CdMgTe₂ (Cm)
functional: r2SCAN+rVV10 and r2SCAN
elastic modulus c44: 16.8 GPa
elastic modulus c55: 13.9 GPa
elastic modulus c66: 9.9 GPa
elastic modulus c15: 1.9 GPa
elastic modulus c25: 4.3 GPa
elastic modulus c35: -6.2 GPa

CuF₃ (R3̄c)
functional: r2SCAN
high-frequency edge of the phonon DOS: 603 cm^-1
highest Γ-point LO phonon wavenumber: 603 cm^-1
average phonon frequency: 312 cm^-1
first-moment Debye temperature: 599 K
maximum phonon gap: 44 cm^-1
zero-point vibrational energy: 58.0 meV/atom

C₃GaTi₄ MAX phase
functional: r2SCAN
intraband plasma frequency Ωp: 3.1 eV
⟨v_F²⟩^(1/2): 0.46 ×10⁶ m/s
ω_log: 25 meV
root-mean-square phonon energy ħω_2 weighted by electron–phonon coupling: 40 meV
λ⟨ω²⟩: 320 meV²
phonon energy at 50% of the integrated e-ph coupling strength λ: 27 meV

Ba₂CaGa₂P₄ (C2/m), holes
functional: HSE06+SOC
thermopower at 900 K for a doping level of 1e+18 cm⁻³: 110 μV K⁻¹
thermopower at 900 K for a doping level of 1e+19 cm⁻³: 508 μV K⁻¹
thermopower at 900 K for a doping level of 1e+20 cm⁻³: 331 μV K⁻¹
thermopower at 900 K for a doping level of 1e+21 cm⁻³: 138 μV K⁻¹

Ba₃NaO₆Ta (R3̄c), 600 K
functional: r2SCAN
frequency at which the normalised accumulated lattice thermal conductivity for 100 nm crystallites reaches 50%: 53 cm^-1
frequency at which the normalised accumulated lattice thermal conductivity for 100 nm crystallites reaches 90%: 235 cm^-1

Fe₂MgO₆S₂Sr₄ (P4̄m2), 300 K
functional: r2SCAN
median phonon MFP for thermal transport: 24 nm
median phonon group velocity (heat-carrying modes): 2.7 km s⁻¹
median lifetime of the phonons responsible for heat conduction: 8.4 ps

AlO₆RuSr₂ (Fm3̄m)
functional: r2SCAN
shortest Al–O distance: 1.90 Å
shortest Ru–O distance: 1.95 Å
shortest Sr–O distance: 2.72 Å

CoO₄Sc₂ (Fd3̄m)
functional: r2SCAN+U
vib. free energy (50 K): 66 meV/atom
vib. free energy (100 K): 65 meV/atom
vib. free energy (200 K): 58 meV/atom
vib. free energy (298 K): 44 meV/atom
vib. free energy (600 K): -36 meV/atom
vib. free energy (1000 K): -197 meV/atom

B₂BaGeSe₆ (P1)
functional: r2SCAN
vib. free energy (50 K): 42 meV/atom
vib. free energy (100 K): 37 meV/atom
vib. free energy (200 K): 18 meV/atom
vib. free energy (298 K): -10 meV/atom
vib. free energy (600 K): -138 meV/atom
vib. free energy (1000 K): -365 meV/atom

LiCaAlN2 (P21/c), holes
functional: r2SCAN+SOC
highest power factor normalised by the relaxation time at 300 K: 26 ×10¹⁰ W/(m K² s)
highest power factor normalised by the relaxation time at 600 K: 51 ×10¹⁰ W/(m K² s)
highest power factor normalised by the relaxation time at 900 K: 58 ×10¹⁰ W/(m K² s)

Ag₃O₄P (R3c)
functional: r2SCAN
one-dimensional rms displacement of Ag atoms at 0 K: 0.052 Å
one-dimensional rms displacement of P atoms at 0 K: 0.046 Å
one-dimensional rms displacement of O atoms at 0 K: 0.066 Å

AgBi₂CuO₂Se₂ (P4̄m2), electrons
functional: r2SCAN+SOC
remark: The undoped crystal's own electrons and holes change the coefficient by 10 μV/K or more up to 10¹⁸ per cm³ at 600 K and up to 10¹⁹ at 900 K, and the second set's often at heavier doping and lower temperature too. Those values hang on the gap, and on giving electrons and holes the same relaxation time. r2SCAN usually makes a gap too narrow. HSE06 gives these bands a gap of 0.83 eV
highest power factor normalised by the relaxation time at 300 K with a Seebeck coefficient of magnitude no less than 100 microvolts per K: 2.6 ×10¹⁰ W/(m K² s)
highest power factor normalised by the relaxation time at 600 K with a Seebeck coefficient of magnitude no less than 100 microvolts per K: 9.5 ×10¹⁰ W/(m K² s)
highest power factor normalised by the relaxation time at 900 K with a Seebeck coefficient of magnitude no less than 100 microvolts per K: 23 ×10¹⁰ W/(m K² s)

h-BN-type MgO, holes
functional: r2SCAN+SOC
thermopower at 900 K for a doping level of 1e+18 cm⁻³: 722 μV K⁻¹
thermopower at 900 K for a doping level of 1e+19 cm⁻³: 524 μV K⁻¹
thermopower at 900 K for a doping level of 1e+20 cm⁻³: 333 μV K⁻¹
thermopower at 900 K for a doping level of 1e+21 cm⁻³: 191 μV K⁻¹

NTaZr (P4/nmm)
functional: PBEsol+SOC
transition temperature Tc calculated with μ* set to 0.10: 2.1 K
transition temperature Tc calculated with μ* set to 0.16: 0.54 K

alpha-O₄TeV (P2₁/c)
functional: r2SCAN+U
one-dimensional rms displacement of V atoms at 0 K: 0.039 Å
one-dimensional rms displacement of Te atoms at 0 K: 0.033 Å
one-dimensional rms displacement of O atoms at 0 K: 0.058 Å

CrMnO₄V (Imma)
functional: r2SCAN+U
shortest Cr–O distance: 2.00 Å
shortest V–O distance: 2.02 Å
shortest Mn–O distance: 2.03 Å

As₃PSi₂Zn₂ (C2), electrons
functional: r2SCAN+SOC
highest power factor normalised by the relaxation time at 300 K: 11 ×10¹⁰ W/(m K² s)
highest power factor normalised by the relaxation time at 600 K: 35 ×10¹⁰ W/(m K² s)
highest power factor normalised by the relaxation time at 900 K: 72 ×10¹⁰ W/(m K² s)

InN₃O₉ (Cc)
functional: r2SCAN
remark: without LO-TO splitting
highest-frequency Γ mode without LO–TO splitting: 1538 cm^-1

Co₂Ge (Pnma), 300 K
functional: r2SCAN
third- to second-order force ratio F3/F2 in percent at classical thermal displacements: 19
4ph percentage of the scattering rate of heat-carrying modes: 7
off-diagonal contribution to lattice thermal conductivity in percent: 9

PoSr (Fm3̄m), holes
functional: HSE06+SOC
thermopower at 900 K for a doping level of 1e+18 cm⁻³: 558 μV K⁻¹
thermopower at 900 K for a doping level of 1e+19 cm⁻³: 362 μV K⁻¹
thermopower at 900 K for a doping level of 1e+20 cm⁻³: 178 μV K⁻¹
thermopower at 900 K for a doping level of 1e+21 cm⁻³: 63 μV K⁻¹

BN (Fmm2)
functional: r2SCAN+rVV10
computed energy band gap: 3.9 eV
expt.: BN (hexagonal, P63/mmc): band gap 6.0 eV (direct)

Br₄Cl₂Cs₂Se (I4/mmm)
functional: r2SCAN+rVV10
Cs-projected mean phonon frequency: 55 cm^-1
Se-projected mean phonon frequency: 178 cm^-1
Br-projected mean phonon frequency: 95 cm^-1
Cl-projected mean phonon frequency: 144 cm^-1

PbFCl-type CaClH, 300 K
functional: r2SCAN
third- to second-order force ratio F3/F2 in percent at classical thermal displacements: 18
4ph percentage of the scattering rate of heat-carrying modes: 20
off-diagonal contribution to lattice thermal conductivity in percent: 4

KLa₂NbO₆ (C2/m)
functional: r2SCAN
highest polar LO phonon frequency: 839 cm^-1